Computed values

## AlGaSb2 in P-4m2
DFT (LDA) results
GaSb–AlSb mixing energy (F-43m endmembers as reference): 4.452 meV atom⁻¹